Compound & System & Method & Remark & ΔE(upright or heaped − flat-lying) [eV] \\
\hline
Nb_2 on clean α-Al2O3(0001) & no reaction with the surface & r²SCAN+rVV10 & this method missed its lab check & 0.69 \\